DFT results

With LAK + Landauer transport, we obtain for the S-doped bcc Mo Σ75 (3 4̄ 0)/(2 1̄1 10) 52.2° asymmetric GB (lowest-energy configuration found, 2.69 solute atoms/nm²) (remark: the same calculation in r2SCAN missed its lab check on pure metals' clean boundaries) an excess specific resistance relative to the clean boundary of 0.166 fΩ m², an AR of 1.16 fΩ m², a 1 − T̄ for electrons incident from the (3 4̄ 0) grain (T̄ = mean transmission probability) of 57.3 %, a 1 − T̄ for electrons incident from the (2 1̄1 10) grain (T̄ = mean transmission probability) of 56.6 % and an areal Landauer conductance of 0.4890 ×10¹⁵ S/m². Calculations on titanium at the Σ5 [001](310) symmetrical tilt grain boundary in fcc iridium (substitutional at Ir site, 4.28 solute atoms/nm²) with PBEsol + SOC + Landauer transport (remark: the same calculation in r2SCAN missed its lab check on pure metals' clean boundaries; may not be converged) yield an excess specific resistance relative to the clean boundary of 0.185 fΩ m², an AR of 1.01 fΩ m², an average reflection probability R of 66.3 % and an areal Landauer conductance of 0.6566 ×10¹⁵ S/m². With r2SCAN + Landauer transport, we obtain for the O interstitial solute at the 64° (8 9̄ 1 12)/(3 2 5̄ 1̄8) asymmetric GB in hcp-Ru (159 sites prescreened with a machine-learned potential, this one at rank 134 from the most stable, 0.8 solute atoms per square nanometre) (remark: this method missed its lab check on pure metals' clean boundaries) an excess specific resistance relative to the clean boundary of 0.068 fΩ m², an AR of 0.760 fΩ m², a 1 − T̄ for electrons incident from the (8 9̄ 1 12) grain (T̄ = mean transmission probability) of 55.9 %, a 1 − T̄ for electrons incident from the (3 2 5̄ 1̄8) grain (T̄ = mean transmission probability) of 57.6 % and an areal Landauer conductance of 0.7467 ×10¹⁵ S/m². Calculations on interstitial F at the Σ7 (321)[-111] symmetric tilt grain boundary in CsCl-type NiAl (1.09 solute atoms per nm²) with LAK + Landauer transport (remark: the same calculation in r2SCAN missed its lab check on pure metals' clean boundaries; may not be converged) yield an excess specific resistance relative to the clean boundary of 0.106 fΩ m², an AR of 0.897 fΩ m², an average reflection probability R of 48.3 % and an areal Landauer conductance of 0.5389 ×10¹⁵ S/m². Calculations on Ag at the Σ5 (001) twist grain boundary in fcc Cu (substituting for Cu, 1.56 solute atoms per nm²) with LAK + Landauer transport (remark: the same calculation in r2SCAN missed its lab check on pure metals' clean boundaries; may not be converged) yield an excess specific resistance relative to the clean boundary of 0.002 fΩ m², an AR of 0.159 fΩ m², an average reflection probability R of 14.9 % and an areal Landauer conductance of 0.9393 ×10¹⁵ S/m². Calculations on phosphorus at the Σ5 [001](310) symmetrical tilt grain boundary in fcc rhodium (interstitial occupancy, solute areal density of 4.38×10¹⁴ cm⁻²) with LAK + Landauer transport (remark: the same calculation in r2SCAN missed its lab check on pure metals' clean boundaries; the solute changed the boundary's structure; may not be converged) yield an excess specific resistance relative to the clean boundary of 0.032 fΩ m², an AR of 0.534 fΩ m², an average reflection probability R of 56.0 % and an areal Landauer conductance of 1.047 ×10¹⁵ S/m². With r2SCAN + Landauer transport, we obtain for Mn substituting for Ru at the Σ3 (111)[1-10] symmetric tilt grain boundary in CsCl-type RuAl (1.62 solute atoms per nm²) (remark: this method missed its lab check on pure metals' clean boundaries; what a magnetic solute adds depends strongly on the functional; may not be converged) an excess specific resistance relative to the clean boundary of 0.010 fΩ m², an AR of 1.52 fΩ m², an average reflection probability R of 67.8 % and an areal Landauer conductance of 0.4467 ×10¹⁵ S/m². Calculations on Ni substituting for Al at the Σ5 (210)[001] symmetric tilt grain boundary in L12 Al3Sc (0.89 solute atoms per nm²) with LAK + Landauer transport (remark: the same calculation in r2SCAN missed its lab check on pure metals' clean boundaries; may not be converged) yield an excess specific resistance relative to the clean boundary of 0.44 fΩ m², an AR of 2.01 fΩ m², an average reflection probability R of 53.5 % and an areal Landauer conductance of 0.2669 ×10¹⁵ S/m². With r2SCAN + Landauer transport, we obtain for the (101)[010] symmetric tilt boundary of a θ-CuAl₂ bicrystal with boron in interstitial boundary sites (number of solute atoms per unit GB area = 1.08 nm⁻²) (remark: this method missed its lab check on pure metals' clean boundaries; a lower structure of the clean boundary exists; may not be converged) an excess specific resistance relative to the clean boundary of 0.066 fΩ m², an AR of 0.734 fΩ m², an average reflection probability R of 41.8 % and an areal Landauer conductance of 0.5690 ×10¹⁵ S/m². With LDA + Landauer transport, we obtain for Co at the Σ = 9 (114)[11̄0] symmetric tilt grain boundary in bcc W (substitutional at W site, 1.17 solute atoms/nm²) (remark: the same calculation in r2SCAN missed its lab check on pure metals' clean boundaries; the functionals differ widely on the added resistance; what a magnetic solute adds depends strongly on the functional; the functionals differ on the solute's moment; may not be converged; its magnetic state is unsure) an excess specific resistance relative to the clean boundary of 0.070 fΩ m², an AR of 1.26 fΩ m², an average reflection probability R of 55.4 % and an areal Landauer conductance of 0.4406 ×10¹⁵ S/m². With PBEsol + Landauer transport, we obtain for Co substituting for Si at the asymmetric 61.9° grain boundary (1 -5 5)/(-7 -1 1) (Σ17) in fluorite CoSi2 (7.93 antisites per square nanometer, most stable of the structures examined) (remark: the same calculation in r2SCAN missed its lab check on pure metals' clean boundaries; includes any change in the boundary's own structure; a lower structure may exist; without spin, though a magnetic state lies lower; may not be converged) an excess specific resistance relative to the clean boundary of 0.48 fΩ m². Calculations on Al substitutionals on Si sites at the (113) TB in C54 TiSi₂ (1.4 solute atoms per nm², axes named a < b < c) with PBEsol + Landauer transport (remark: the same calculation in r2SCAN missed its lab check on pure metals' clean boundaries; may not be converged) yield an excess specific resistance relative to the clean boundary of 0.050 fΩ m², an AR of 1.71 fΩ m², an average reflection probability R of 50.6 % and an areal Landauer conductance of 0.2963 ×10¹⁵ S/m².